Calculated properties

We ran HSE06 on Ti_Hf–V_Si in hafnon (HfSiO4) (charge -3, spin 1/2, about Cs symmetry, nucleus: Si with 4 O at 1.62 to 1.63 Å, 3.72 Å from the atom with the most spin) and found that its net spin on the atom (in its Voronoi cell) is 0.010 electrons, its net s spin on the atom (in its PAW sphere) is 0.003 electrons, its net p spin on the atom (in its PAW sphere) is 0.007 electrons and its net d spin on the atom (in its PAW sphere) is 0.003 electrons.
We ran r²SCAN on HSE06 geometries on the point defect Ag_Sn in rutile SnO2 (space group No. 136) (charge -1, spin 1, about D2h symmetry, nucleus: Sn with 6 O at 2.06 to 2.07 Å, 5.86 Å from the atom with the most spin, mean of 12 alike) and found that its net spin on the atom (in its Voronoi cell) is 0.000 electrons.
When a substitutional vanadium impurity at the Si site neighboring F at an interstitial site in 4H-SiC (4H polytype, charge +1, spin 1/2, on the quasi-cubic site of Si, about C1 symmetry, nucleus: Si with 4 C at 1.87 to 1.89 Å, 3.22 Å from the atom with the most spin) is calculated with PBEsol on HSE06 geometries, the net spin on the atom (in its Voronoi cell) is 0.003 electrons.
When Cd on Si's site in zinc-blende SiGe (space group F-43m) (an ordered alloy, charge 0, spin 1, about C3v symmetry, nucleus: Ge with 4 Si at 2.40 to 2.41 Å, 3.81 Å from the atom with the most spin, mean of 6 alike) is calculated with r²SCAN on HSE06 geometries (remark: the ground state is unsure; probably depends on the cell's size), the net spin on the atom (in its Voronoi cell) is 0.031 electrons.
We ran HSE06 on F on O's site next to Ge on Al's site in alpha-Al2O3 (space group R-3c) (charge -1, spin 1/2, about C1 symmetry, nucleus: F with 3 Al at 1.80 to 2.02 Å, part of the defect, 2.24 Å from the atom with the most spin) (remark: this charge is never the stable one) and found that its net spin on the atom (in its Voronoi cell) is 0.018 electrons, its net s spin on the atom (in its PAW sphere) is -0.001 electrons and its net p spin on the atom (in its PAW sphere) is 0.003 electrons.
We ran r²SCAN on HSE06 geometries on the point defect Ni_Ti in anatase (TiO2) (charge +1, spin 1/2, about Cs symmetry, nucleus: Ni with 6 O at 1.84 to 1.88 Å, part of the defect, 1.84 Å from the atom with the most spin) (remark: a lower, rearranged state exists) and found that its net spin on the atom (in its Voronoi cell) is 0.019 electrons.
We ran PBEsol on HSE06 geometries on S_O–Zr_Si in quartz (SiO2) (space group No. 154) (charge -1, spin 1/2, about C1 symmetry, nucleus: Si with 4 O at 1.60 to 1.62 Å, 5.05 Å from the atom with the most spin) and found that its net spin on the atom (in its Voronoi cell) is 0.005 electrons.
When the point defect Lu_Hf in o-HfO2 (space group No. 29) (charge 0, spin 1/2, about C1 symmetry, nucleus: Hf with 7 O at 2.03 to 2.24 Å, 2.24 Å from the atom with the most spin) is calculated with PBEsol on HSE06 geometries (remark: a lower, rearranged state exists; the defect's images may have set the spin's place; the electron may be partly the host's own), the net spin on the atom (in its Voronoi cell) is -0.003 electrons.
When Hg on In's site in bixbyite In2O3 (space group Ia-3) (charge 0, spin 1/2, on the In site with 6 O at a mean 2.19 Å, about C2 symmetry, nucleus: Hg with 4 O at 2.13 to 2.25 Å, part of the defect, 2.13 Å from the atom with the most spin) is calculated with DD-PBE0 on HSE06 geometries, the net spin on the atom (in its Voronoi cell) is 0.211 electrons.
We ran r²SCAN on HSE06 geometries on Au_Si–Ga_Si in diamond cubic Si (space group No. 227) (charge -1, spin 1/2, about Cs symmetry, nucleus: Si with 4 Si at 2.36 Å, 3.83 Å from the atom with the most spin, mean of 2 alike) and found that its net spin on the atom (in its Voronoi cell) is 0.033 electrons.
When Al_Hf–Ta_Hf in HfZrO4 (space group No. 7) (polar orthorhombic phase, Hf and Zr in alternate (001) planes, charge +1, spin 1/2, about C1 symmetry, nucleus: Ta with 7 O at 1.92 to 2.28 Å, part of the defect, 4.18 Å from the atom with the most spin) is calculated with HSE06, the net spin on the atom (in its Voronoi cell) is 0.000 electrons.
When the point defect C_O in A-type La2O3 (charge 0, spin 1, on the O site with 6 La at a mean 2.73 Å, about C2h symmetry, nucleus: La with 7 O at 2.36 to 2.74 Å, 5.14 Å from the atom with the most spin, mean of 4 alike) is calculated with DD-PBE0 on HSE06 geometries, the net spin on the atom (in its Voronoi cell) is 0.001 electrons.
We ran r²SCAN on HSE06 geometries on Mn on C's site in C (space group Fd-3m) (charge +1, spin 1, about C3v symmetry, nucleus: C with 4 C at 1.53 to 1.55 Å, 3.91 Å from the atom with the most spin, mean of 12 alike) and found that its net spin on the atom (in its Voronoi cell) is -0.002 electrons.
We ran PBEsol on HSE06 geometries on V_Ga–H_i in zinc-blende GaP (space group No. 216) (charge -1, spin 1/2, about Cs symmetry, nucleus: Ga with 4 P at 2.35 to 2.38 Å, 2.35 Å from the atom with the most spin, mean of 2 alike) and found that its net spin on the atom (in its Voronoi cell) is 0.013 electrons.
We ran PBEsol on HSE06 geometries on Sc_Mg–Ti_Mg in B1 MgO (charge 0, spin 3/2, about C2v symmetry, nucleus: Sc with 6 O at 2.12 to 2.22 Å, part of the defect, 2.71 Å from the atom with the most spin) and found that its net spin on the atom (in its Voronoi cell) is 0.493 electrons.
When the point defect Pd_Ti in tetragonal SrTiO3 (space group No. 140) (charge -2, spin 1, about Ci symmetry, nucleus: Ti with 6 O at 1.80 to 2.02 Å, 3.89 Å from the atom with the most spin, mean of 2 alike) is calculated with DD-PBE0 on HSE06 geometries (remark: some of the distortion may be the host's own), the net spin on the atom (in its Voronoi cell) is 0.028 electrons.
When C_O–Ti_Zr in m-ZrO2 (charge +1, spin 1/2, on the O site with 3 Zr at a mean 2.09 Å, about C1 symmetry, nucleus: Zr with 7 O at 2.03 to 2.38 Å, 3.16 Å from the atom with the most spin) is calculated with PBEsol on HSE06 geometries (remark: this charge is never the stable one), the net spin on the atom (in its Voronoi cell) is 0.023 electrons.
When Hf_Si–P_Si in β-Si3N4 (space group No. 176) (charge 0, spin 1/2, about C1 symmetry, nucleus: Si with 4 N at 1.68 to 1.76 Å, 2.93 Å from the atom with the most spin) is calculated with DD-PBE0 on HSE06 geometries (remark: this charge is never the stable one), the net spin on the atom (in its Voronoi cell) is 0.071 electrons.
When the point defect Au_i in wurtzite GaN (charge +2, spin 1/2, about Cs symmetry, nucleus: Ga with 4 N at 1.95 to 1.98 Å, 2.75 Å from the atom with the most spin) is calculated with DD-PBE0 on HSE06 geometries, the net spin on the atom (in its Voronoi cell) is 0.000 electrons.
When the point defect Au_Ga in ZB GaAs (charge 0, spin 1, about C3v symmetry, nucleus: As with 3 Ga at 2.42 to 2.43 Å and 1 Au at 2.47 Å, 2.47 Å from the atom with the most spin) is calculated with PBEsol on HSE06 geometries (remark: the ground state is unsure; sensitive to the k-mesh), the net spin on the atom (in its Voronoi cell) is 0.037 electrons.
When C_N–O_N in w-AlN (charge +1, spin 1/2, about C1 symmetry, nucleus: C with 4 Al at 1.91 to 2.04 Å, part of the defect and with the most spin) is calculated with r²SCAN on HSE06 geometries, the net spin on the atom (in its Voronoi cell) is 0.594 electrons.
When the point defect Cl_O in bixbyite Y2O3 (charge 0, spin 1/2, about C1 symmetry, nucleus: Y with 6 O at 2.27 to 2.34 Å, 3.62 Å from the atom with the most spin) is calculated with DD-PBE0 on HSE06 geometries, the net spin on the atom (in its Voronoi cell) is 0.107 electrons.
When N_P–V_In in ZB InP (charge -2, spin 1/2, about Cs symmetry, nucleus: In with 4 P at 2.53 to 2.60 Å, 6.37 Å from the atom with the most spin, mean of 2 alike) is calculated with DD-PBE0 on HSE06 geometries, the net spin on the atom (in its Voronoi cell) is 0.008 electrons.
When a vacancy of Ge next to interstitial F in diamond-cubic Ge (space group Fd-3m) (at the measured lattice, charge 0, spin 1/2, about Cs symmetry, nucleus: Ge with 4 Ge at 2.45 Å, 6.15 Å from the atom with the most spin) is calculated with DD-PBE0 on HSE06 geometries (remark: sensitive to the k-mesh), the net spin on the atom (in its Voronoi cell) is 0.025 electrons.
We ran r²SCAN on HSE06 geometries on the point defect N_B in c-BN (charge +1, spin 1/2, about C3v symmetry, nucleus: B with 4 N at 1.51 to 1.57 Å, 1.51 Å from the atom with the most spin, mean of 3 alike) and found that its net spin on the atom (in its Voronoi cell) is -0.005 electrons.
We ran PBEsol on HSE06 geometries on P_Si–H_i in ZrSiO4 (space group No. 141) (charge -1, spin 1/2, about C1 symmetry, nucleus: Si with 4 O at 1.62 to 1.63 Å, 3.01 Å from the atom with the most spin) (remark: this charge is never the stable one) and found that its net spin on the atom (in its Voronoi cell) is 0.001 electrons.